Calculated properties

Task: estimate the r2SCAN on r2SCAN+rVV10 geometries result for a free-standing ZrO$_{2}$ slab (parent phase: monoclinic P21/c, orientation: ($\bar{1}$11), cation layers: 6) (bare, doped with 2 N for O and 1 O vacancy per 44 Å² cell, dopants in the middle layers) (remark: not checked against measurements).
Answer: energy of solution of nitrogen from NH$_{3}$, releasing H$_{2}$O 3.186 eV per N and absolute difference in vacuum-level step between the doped and undoped films 0.24 eV

Task: estimate the r2SCAN on r2SCAN+rVV10 geometries result for a free-standing HfO$_{2}$ slab (parent phase: monoclinic P21/c, orientation: ($\bar{1}$11), cation layers: 6) (bare, doped with 1 N for O and 1 F for O per 44 Å² cell, dopants in the middle layers) (remark: not checked against measurements).
Answer: solution energy (taking up HF and NH3 and giving off H2O) 1.781 eV per N and absolute difference in vacuum-level step between the doped and undoped films 0.13 eV

Task: estimate the one-shot HSE06 on r2SCAN+rVV10 orbitals and geometries result for a free-standing (100) film of 6 cation layers cut from polar orthorhombic (Pca21) Hf0.5Zr0.5O2 (polar axis c, Hf and Zr in alternate planes, 1×2 cell, bare, doped with 2 N for O and 1 O vacancy per 51 Å² cell, dopants in the second cation layer at the face with the lower vacuum level before doping) (remark: not checked against measurements).
Answer: energy of solution of nitrogen from NH$_{3}$, releasing H$_{2}$O 2.780 eV per N